DFT results

[DFT (PBEsol)] CoPdOSe (space group R3m): C13 = 126.8 GPa, C33 = 392.6 GPa, C44 = 25.60 GPa, Poisson's ratio (Voigt–Reuss–Hill average) = 0.388, longitudinal wave speed cL in a polycrystal = 4.909 km s⁻¹, polycrystalline transverse sound velocity = 2.100 km s⁻¹